Simulation summary

Calculations on GaAl3N4 in P-4m2 (-1% biaxial strain in the (100) plane) with DFT-r2SCAN yield a total energy per atom referenced to zero strain of 3.383 meV/atom and a mean in-plane normal stress in the tension-positive convention of -4.807 GPa.

Calculations on Fr2CuAgO4 in Amm2 (+1% uniaxial strain along [100]) with DFT-PBEsol yield a total energy per atom referenced to zero strain of 0.889 meV/atom and a σ_uniaxial (tensile > 0) of 1.216 GPa.

With PET-OMat-S (machine-learned potential), we obtain for ZrNiGe half-Heusler (+3% biaxial strain in the (001) plane, other dimensions held) a total energy per atom referenced to zero strain of 28.00 meV/atom and a mean in-plane normal stress in the tension-positive convention of 8.051 GPa.

Calculations on AlB2N3 in Imm2 (-1.5% uniaxial strain along [010], other dimensions held) with DFT-r2SCAN yield a total energy per atom referenced to zero strain of 3.879 meV/atom and a σ_uniaxial (tensile > 0) of -10.96 GPa.

With r²SCAN+D4, we obtain for In3Al2N2P3 in R3m (+2.4% uniaxial strain along [1-100]) a total energy per atom referenced to zero strain of 3.912 meV/atom and a σ_uniaxial (tensile > 0) of 2.892 GPa.

Calculations on beta′-MoO3 in P21/c (+6.75% shear strain between [010] and [001]) with PET-MAD-S 1.6 (machine-learned potential) yield a total energy per atom referenced to zero strain of 7.262 meV/atom and a tangential stress of 1.681 GPa.

Calculations on Ce2N2Se in P-3m1 (-1% biaxial strain in the (0001) plane) with r²SCAN+rVV10+SOC yield a total energy per atom referenced to zero strain of 2.715 meV/atom and a mean in-plane normal stress in the tension-positive convention of -2.409 GPa.

With DFT-PBEsol, we obtain for MgZnS2 in Pna21 (+1% biaxial strain in the (001) plane, other dimensions held) a total energy per atom referenced to zero strain of 1.979 meV/atom and a mean in-plane normal stress in the tension-positive convention of 1.490 GPa.

With SOGGA, we obtain for InAl4AsSb4 in R3m (+1.5% uniaxial strain along [11-20]) a total energy per atom referenced to zero strain of 1.269 meV/atom and a σ_uniaxial (tensile > 0) of 0.980 GPa.

With r²SCAN+D4, we obtain for Ga2Al3PSb4 in R3m (+1.5% shear strain between [0001] and [11-20]) a total energy per atom referenced to zero strain of 0.606 meV/atom and a tangential stress of 0.480 GPa.

Calculations on Al2AsSb in P-4m2 (-2.4% biaxial strain in the (001) plane) with DFT-r2SCAN yield a total energy per atom referenced to zero strain of 10.10 meV/atom and a mean in-plane normal stress in the tension-positive convention of -2.655 GPa.

With DFT-PBEsol, we obtain for BaAgSeF in P4/nmm (+3% uniaxial strain along [100], other dimensions held) a total energy per atom referenced to zero strain of 5.897 meV/atom and a σ_uniaxial (tensile > 0) of 2.853 GPa.

With SevenNet-l3i5 (machine-learned potential), we obtain for Rh2In2Sn in P-3m1 (+3% biaxial strain in the (0001) plane) a total energy per atom referenced to zero strain of 15.84 meV/atom and a mean in-plane normal stress in the tension-positive convention of 4.235 GPa.

With DFT-r2SCAN, we obtain for K3Ta2BiO9 in P-3m1 (+2.25% biaxial strain in the (0001) plane) a total energy per atom referenced to zero strain of 13.30 meV/atom and a mean in-plane normal stress in the tension-positive convention of 6.999 GPa.

With DFT-PBEsol, we obtain for GeSi2 in I-4m2 (-1% biaxial strain in the (001) plane) a total energy per atom referenced to zero strain of 2.147 meV/atom and a mean in-plane normal stress in the tension-positive convention of -1.625 GPa.

Calculations on SrClBr in R-3m (-1% biaxial strain in the (11-20) plane) with DFT-r2SCAN yield a total energy per atom referenced to zero strain of 0.909 meV/atom and a mean in-plane normal stress in the tension-positive convention of -0.475 GPa.

With DFT-r2SCAN, we obtain for In3GaN4 in I-42m (+3% biaxial strain in the (001) plane) a total energy per atom referenced to zero strain of 11.85 meV/atom and a mean in-plane normal stress in the tension-positive convention of 4.348 GPa.

Calculations on ZnSiN2 in R3m (-1% biaxial strain in the (10-10) plane) with rev-vdW-DF2 yield a total energy per atom referenced to zero strain of 2.384 meV/atom and a mean in-plane normal stress in the tension-positive convention of -3.578 GPa.

With DFT-PBEsol, we obtain for CsKZrF6 in P312 (-4.5% biaxial strain in the (10-10) plane) a total energy per atom referenced to zero strain of 6.163 meV/atom and a mean in-plane normal stress in the tension-positive convention of -0.978 GPa.

Calculations on NbZr2C in Cmcm (+3% biaxial strain in the (010) plane) with PET-OMat-S (machine-learned potential) yield a total energy per atom referenced to zero strain of 21.96 meV/atom and a mean in-plane normal stress in the tension-positive convention of 6.633 GPa.

Calculations on Sc2AlN3 in I4/mmm (+2% biaxial strain in the (001) plane, other dimensions held) with DFT-PBEsol yield a total energy per atom referenced to zero strain of 12.25 meV/atom and a mean in-plane normal stress in the tension-positive convention of 9.093 GPa.

Calculations on palmierite-type Ba3Nb2O8 (-3% biaxial strain in the (10-10) plane, other dimensions held) with DFT-PBEsol yield a total energy per atom referenced to zero strain of 21.67 meV/atom and a mean in-plane normal stress in the tension-positive convention of -7.384 GPa.

With DFT-PBEsol, we obtain for AgP2 in P21/c (+2% biaxial strain in the (100) plane, other dimensions held) a total energy per atom referenced to zero strain of 8.282 meV/atom and a mean in-plane normal stress in the tension-positive convention of 3.484 GPa.

With DFT-PBEsol, we obtain for anatase TiO2 in I41/amd (+1.5% uniaxial strain along [100]) a total energy per atom referenced to zero strain of 1.819 meV/atom and a σ_uniaxial (tensile > 0) of 3.500 GPa.